First-principles data

| Crystal | Space group | System | Method | Remark | Result |
|---|---|---|---|---|---|
| Co2NbRu2Zr | Imm2 | - | HSE | doubtful: it includes the strain energy of another functional's geometry | E_f 0.07 eV per atom |
| SSeZr | Pmn2_1 | - | rVV10 | - | E_f -1.50 eV per atom |
| Au4Cu4Ru | I4/mmm | - | GGA-PBEsol | - | V/N 14.3 Å³ per atom |
| CrOBrCl3 | P1 | on the lattice of MoOBrCl3 | rev-vdW-DF2 | - | net spin moment 0.05 μB/atom |
| Co7Fe2Pt3 | C2/m | - | SevenNet-l3i5 (machine-learned potential) | - | E_f -0.11 eV per atom |
| AgNiPt4 | P4/mmm | spin polarization neglected | DFT-LDA | - | DOS within ~0.4 eV of EF 1.315 states/eV per atom |
| Au5Pt3 | Cmmm | - | PET-MAD-S 1.6 (machine-learned potential) | doubtful: it relaxed to a cell whose proportions differ from the given one's by over 8%; without LO-TO splitting | maximum zone-center phonon frequency (no LO-TO splitting) 156 cm-1 |
| AsBiMg2O6 | R3 | - | r²SCAN | - | electron effective mass m* 0.75 m_e |
| C10H8Br2F2N2Pt | P-1 | at a pressure of 0.5 GPa | DD-RSH-CAM | - | calculated E_gap 5.14 eV |
| IrPd3 | Pm-3m | - | SOGGA | - | E_f 0.13 eV per atom |
| LaIr2In2 | I4/mmm | - | HSE | - | calculated E_gap 0.00 eV |
| LaCN2F | Cmcm | - | M05-2X | - | calculated E_gap 6.65 eV |